The reaction O-H* + HfCl4 → O-HfCl3* + HCl (first ligand exchange) on non-crystalline SiO2 with 4.1 surface OH per nm² (1.45 nm² cell) was studied in transition-state theory on HSE06-D3(BJ)//r2SCAN+rVV10 (remark: r2SCAN+rVV10 missed its lab check on barriers; one patch of a glass that a learned potential made; the products lie above the transition state; the reference surface relaxed to a lower form), where its log10 of the rate constant in s⁻¹ from the adsorbed state at 100 °C equals 3.9, its log10 of the rate constant in s⁻¹ from the adsorbed state at 200 °C equals 5.7, its log10 of the rate constant in s⁻¹ from the adsorbed state at 300 °C equals 6.9 and its log10 of the rate constant in s⁻¹ from the adsorbed state at 400 °C equals 7.8. Within transition-state theory on ωB97M-V//r2SCAN+rVV10, the reaction O-H* + HfI4 → O-HfI3* + HI at a full inhibitor layer of ethanol (bound by EtOH + OH* → C2H5O* + H2O; 5.9 per nm²) on non-crystalline HfO2 with 6.7 surface OH groups per square nanometer (1.19 nm² cell, gas at 10 Pa) (remark: not checked against measurements; a lower path may exist; an unconfirmed saddle; one patch of a glass that a learned potential made; with estimated vibrations) is found to have a lg(k/s⁻¹) for the reaction starting from the adsorbed state, 250 °C of 9.4. A Si atom (bonded to 2 O at 1.64 to 1.67 Å and 2 Si at 2.33 to 2.38 Å; 2.4 Å from the defect's centre; 0.8 Å into the Si from the interface) at a Si vacancy (charge -1; spin moment 1 μB; 1.0 Å into the Si from the interface) in a stack of SiO2-on-silicon system with (110) substrate orientation was studied in PBEsol ΔSCF on HSE06 geometries (remark: atoms' shifts narrowly missed their lab check; one small model of the interface; the mean of any spin-split line; the frozen core made Si's shifts 12% too large in test molecules), where its ΔEB(Si 2p) referenced to the mean EB inside the Si without the defect equals 1.24 eV. Within RPBE//r2SCAN+rVV10, the reaction H* + H* → H2(g) (recombinative desorption) at neighbouring atoms of two dimers in one row (Ge-H and Ge-H) on Si(001) 2×1 surface with the first layer replaced by Ge, without co-adsorbates (2.36 nm² cell) (remark: r2SCAN+rVV10 missed its lab check on barriers; a state with two lone dangling bonds may have a lower, spin-polarized form) is found to have an Ea (relative to the path's starting point) of 1.32 eV and a reverse barrier height with respect to the products in their adsorbed state of 0.77 eV. Within r2SCAN+rVV10, a full inhibitor layer of 1-octanethiol (bound by OctSH + NH2* → C8H17S* + NH3) on a-Si3N4 slab terminated by NH2 (4.3 nm⁻²) and NH (4.3 nm⁻²) (1.16 nm² cell, 3.4 molecules per nm²) (remark: one patch of a glass that a learned potential made; the slab has a lower form; this layer may not form) is found to have a mean S-Si bond length to the surface of 2.15 Å, a mean qB of the largest adsorbed fragment of each molecule of -0.71 e and a Δμz of the cell relative to the uninhibited surface, with z along the outward normal and positive meaning positive end outward of -0.41 e Å. substitutional point defect Al_N in an unsupported h-BN monolayer was studied in r2SCAN+rVV10 (remark: the same atoms are lower as another defect; the conduction band edge is a weakly bound state; such values missed their lab check), where its transition level ε(+/0) measured down from the CBM equals 4.23 eV and its transition level ε(0/-) measured down from the CBM equals 1.44 eV. Within rev-vdW-DF2 with spin-orbit coupling, a 4-layer stack of H-MoTe2 in AbA CaC AcA CbC stacking (sites lettered from the bottom, anions in capitals) (remark: not checked against measurements) is found to have a theoretical E_gap of 0.77 eV. Within RPBE//rev-vdW-DF2, CCHC(O)CHC* → CCHCO* + CHC* on Ru(0001) is found to have an ETS − EIS, with the adsorbed reactant as initial state of 1.17 eV. An O atom (neighbours Ga at 1.84 Å (which has 4 O), Ga at 1.92 Å (4 O), In at 2.24 Å (5 O), In at 2.46 Å (6 O); 3.13 Å from the defect) at an O vacancy (charge +2; the missing O was bonded to 1 In, 1 Ga and 1 Zn; nearest metals Zn at 1.7 Å, In at 2.1 Å, Ga at 2.9 Å, Zn at 3.2 Å and Zn at 3.5 Å) in amorphous InGaZnO4 (cooled at 270 K/ps) was studied in r2SCAN (remark: not checked against measurements; a learned potential made the glass; includes a lasting rearrangement of the glass; without the cell's charged background, about 0.2 eV higher per unit of positive charge; with the core hole its sign may differ), where its O 1s binding energy shift without final-state effects, relative to the O average in the defect-free film equals 1.08 eV and its initial-state O 1s core-level binding energy shift relative to the same atom in the defect-free structure equals 1.09 eV. Within r2SCAN + spin-orbit coupling, CaZnGe (P6_3/mmc) (r2SCAN structure) is found to have a resistivity–mean free path product for transport along a, constant-λ approximation of 147 ×10⁻¹⁶ Ω m², a ρ₀λ product along c (constant mean free path approximation) of 141 ×10⁻¹⁶ Ω m² and a ratio λ/⟨σ⟩ of mean free path to direction-averaged conductivity (constant λ) of 145 ×10⁻¹⁶ Ω m². the fragmentation of surface-bound MoO2(HBr)NBr into surface-bound MoO2NBr and HBr on the (001) face of beta-Mo2N terminated by molybdenum and nitrogen was studied in r2SCAN+rVV10//rev-vdW-DF2 (remark: this method puts whole depositions too far uphill), where its reaction energy for separately adsorbed reactants and products equals -0.29 eV. Nb3In (Pm-3n) (r2SCAN structure) was studied in PBEsol (remark: the lattice has imaginary phonons at 295 K in one or more functionals), where its ρ₀λ product (constant mean free path approximation) equals 8.40 ×10⁻¹⁶ Ω m². gaseous Ir(OH)2 (name: dihydroxoiridium) was studied in ωB97M-V//ωB97X-D3(BJ) (remark: not checked against measurements), where its anion vertical electron detachment energy (VEDE) equals 2.04 eV. InMe3 adsorbed on hydroxylated anatase TiO2(001), with 4.7 terminal OH per nm² (coverage 0.78 per nm², intact) was studied in HSE06-D3//r2SCAN+rVV10 (remark: not checked against measurements; the real surface's reconstruction is left out), where its E_ads (negative for stable adsorption) equals -1.06 eV. Within r2SCAN+rVV10, WCl5 adsorbed on a full inhibitor layer of acetylacetone (enol) (bound by Hacac + OH* → C5H7O2* + H2O; 3.6 per nm²), less one molecule per cell, on non-crystalline Al2O3 with 7.2 surface OH groups per square nanometer (1.11 nm² cell) (remark: one patch of a glass that a learned potential made; the slab has a lower form) is found to have a shortest Cl–H distance between the molecule and the surface (Cl in the molecule, H in the surface) of 2.40 Å, a shortest W–O distance between the molecule and the surface (W in the molecule, O in the surface) of 2.02 Å, an elevation of the precursor's W above the highest non-hydrogen atom of the undisturbed layer of -1.4 Å and a net Bader charge of the adsorbed molecule of -0.25 e. The 16 non-hydroxyl O atoms (those within 4 Å of the defect) at an O vacancy holding two H (charge +2; as one H on metal and a hydroxyl; the missing O was bonded to 1 In and 2 Ga; nearest metals Ga at 1.8 Å, Ga at 1.9 Å, In at 2.4 Å, Ga at 3.4 Å and In at 3.8 Å) in In-Ga-O in the amorphous phase (In:Ga at. ratio 1:1) was studied in r2SCAN (remark: not checked against measurements; a learned potential made the glass; without the cell's charged background, about 0.2 eV higher per unit of positive charge), where its average O 1s XPS binding-energy shift (initial-state approximation, referenced to the same atoms without the defect) equals 0.29 eV. the gas-phase transition state en route from MoO2F2 and SiH4 to the addition product MoH(O)(SiH3O)F2 (singlet path) was studied in ωB97X-D3(BJ), where its r(Si–H) for the bond being broken equals 1.72 Å, its Mayer bond order of the scissile silicon–hydrogen bond equals 0.40, its r(Mo–H) for the bond being formed equals 1.82 Å, its Mayer bond order (MBO) of the Mo–H bond being formed equals 0.54, its r(Si–O) for the bond being formed equals 1.92 Å and its Mayer bond order (MBO) of the Si–O bond being formed equals 0.57. An ordered monolayer of the thiol C6H6S (R-SH → RS* + ½ H2, R = phenyl) on bare Cu(100) (3.94 molecules per nm², 2 per cell) was studied in r2SCAN+rVV10 on rev-vdW-DF2 geometries (remark: this kind of calculation missed its lab check; without the metal adatoms that real thiolates bind; such changes were mostly too negative), where its coating-induced work function change equals -1.50 eV. Within DD-RSH-CAM, a substitutional Ba impurity in Si is found to have a highest thermodynamically stable charge state of 1 e. Within r2SCAN+rVV10 with HSE06 band edges, interstitial Cl in GeAsSe (Pnna) (remark: a lower state may be missing) is found to have an E_ZPL (hole capture, initial charge -1) of 1.26 eV, a relaxation energy for hole capture in charge state -1 of 0.51 eV, a ⟨ħω⟩ (h⁺ capture, initial q = -1) of 11 meV, a lower limit on the Huang–Rhys factor for hole capture by a center of charge -1 of 46.4, a classical barrier height Eb for nonradiative h⁺ capture at q = -1 of 0.28 eV and a spectral width of the emission at room temperature (h⁺ capture, initial q = -1) of 0.38 eV. the gas-phase dissociative ionization e⁻ + SiMe(OSiH3) → Si(OSiH3)⁺ + CH3 + 2 e⁻ was studied in ωB97M-V//ωB97X-D3(BJ) (remark: not checked against measurements), where its thermodynamic energy threshold E_thr at 0 K equals 9.28 eV. The reaction C4H12NSi* + H2 → C4H13NSi + H* at a full inhibitor layer of bis(dimethylamino)dimethylsilane (bound by SiMe2(NMe2)2 → SiC4H12N* + C2H6N*; 1.3 per nm²) on bare W(110) (1.48 nm² cell) was studied in r2SCAN+rVV10 (remark: the saddle covers only an earlier part of the step; the saddle may be that of another motion), where its qB(reacting Si, TS) from Bader charge analysis equals 1.83 e, its qB(reacting C, TS) from Bader charge analysis equals -0.78 e and its qB(reacting N, TS) from Bader charge analysis equals -1.45 e. the gas-phase dissociative ionization e⁻ + MnMe(CO)4 → MnMe(CO)3⁺ + CO + 2 e⁻ was studied in B2GP-PLYP-D3(BJ)//ωB97X-D3(BJ) (remark: not checked against measurements; a ground state's spin is unsure), where its thermodynamic energy threshold E_thr at 0 K equals 9.19 eV. A vacancy of Al next to a vacancy of N in wurtzite AlN (P63mc) (charge +1, spin 1/2, about C1 symmetry, nucleus: N with 3 Al at 1.79 to 1.82 Å, 3.4 Å from the atom with the most spin) was studied in PBEsol on HSE06 geometries, where its ¹⁴N Fermi contact hyperfine constant equals 4.86 MHz, its axial part b of the ¹⁴N hyperfine interaction (A∥ = a_iso + 2b) equals 5.29 MHz and its local spin population from Voronoi analysis equals 0.115 electrons. Within scalar-relativistic ωB97M-V, an isolated system of one neutral beryllium atom and one neutral tellurium atom (lowest electronic state found, relative to the separate atoms) (remark: not checked against measurements) is found to have an E_int at R = 1.5 Å of 3.974 eV, an E_int at R = 1.6 Å of 1.454 eV, an E_int at R = 1.8 Å of -1.210 eV and an E_int at R = 2 Å of -2.004 eV. substitutional Ge on one Si site 1.5 Å below the Si-terminated CoSi2(111) surface was studied in rev-vdW-DF2, where its height of the germanium atom over the uppermost atoms of the pristine surface equals -1.45 Å, its distance of Ge from the ideal lattice position equals 0.01 Å, its r(Ge–nearest Co) equals 2.35 Å, its r(Ge–nearest Si) equals 2.68 Å, its QTAIM charge of Ge equals 0.21 e and its largest shift in a host atom's position equals 0.06 Å. TiO2:Al,H (rutile, 1 Al_Ti + 1 H_i in 16 f.u.) (lowest arrangement found, stress-free, space group P1, the ideal rutile cell's axes a ≤ b) was studied in r2SCAN+rVV10 (remark: not checked against measurements; the rutile cell can't hold a distortion that may lower it), where its cell parameter a equals 4.552 Å, its unit-cell edge length b equals 4.616 Å, its c lattice parameter equals 2.946 Å, its volume per f.u. equals 30.95 Å³ and its maximum absolute deviation of the lattice angles α, β, γ from 90° equals 0.4 degrees. Within HSE06, H interstitial in amorphous In-Ga-Zn-O (In:Ga:Zn = 1:1:2) (162-atom sample no. 6, Fermi level at the conduction band minimum, against ½H2) (remark: a learned potential made the glass; not checked against measurements; includes a lasting rearrangement of the glass) is found to have a ΔEf of OH adjacent to two trapped electrons at its lowest-energy site (q = -1) of 0.00 eV. Within CCSD(T)//PBE0-D3(BJ), the gas-phase reaction GeMe3(CH2tBu) → GeMe3 + CH2tBu is found to have a DH_298 (bond dissociation enthalpy) of 328.6 kJ mol⁻¹. O interstitial in amorphous In-Ga-Zn-O (In:Ga:Zn = 2:3:1) (at a site where it rests at charge 0 as a peroxide ion, with O bonded to Ga at 1.91 Å, In at 2.13 Å, and O bonded to Zn at 2.05 Å, In at 2.25 Å, In at 2.62 Å) was studied in HSE06 (remark: a learned potential made the glass; not checked against measurements, and a related check on crystals missed; a single hole may be bound too weakly; one site in one model), where its effective Hubbard correlation energy U of the defect equals -0.66 eV. the gas-phase ion-pair dissociation e⁻ + PH2Cl → PHCl⁺ + H⁻ + e⁻ was studied in ωB97M-V//ωB97X-D3(BJ) (remark: not checked against measurements), where its thermodynamic energy threshold E_thr at 0 K equals 11.47 eV. Within LAK on r2SCAN geometries, an O atom (bonded to 3 Ga; 3.69 Å from the defect) at interstitial H (charge +1; as a hydroxyl; nearest metals Ga at 2.4 Å, Ga at 2.4 Å, Ga at 2.7 Å, Ga at 2.7 Å and Ga at 2.7 Å) in amorphous-phase Ga2O3 (remark: such values missed their lab check; a learned potential made the glass) is found to have a ¹⁷O quadrupolar coupling constant C_Q of 5.46 MHz.